KV2O5 in #85
functional: r²SCAN+U
mass per unit volume: 2.74 g cm⁻³

CoGaNbS4 in #58
functional: r²SCAN+rVV10
theoretical minimum vertical gap between the valence and conduction bands: 1.09 eV

MgO in #87
functional: r²SCAN+rVV10
theoretical bandgap: 3.66 eV
observed: MgO (phase not stated): band gap = 7.8 eV (bulk value, approximate)

BaAg4O3 in #57
functional: r2SCAN meta-GGA
magnetization M: 0.00 Bohr magnetons per atom

HfNbMn3Zn in #186
functional: r2SCAN meta-GGA
shear modulus: 84 GPa
elastic modulus (E): 200 GPa

BiMnO3 in #15, transition: Curie
functional: HSE06 fit to orders, Monte Carlo
HSE06 Curie temperature by total-energy mapping: 121 K
observed: Curie temperature = 102 K (monoclinic perovskite)

ZnSbCl7 in #160
functional: r²SCAN+rVV10
ΔEf: -0.99 eV per atom

(120)-oriented La3Mg4Sb5O21 surface in #1
functional: r²SCAN+U
surface energy per unit area: 1.36 J/m²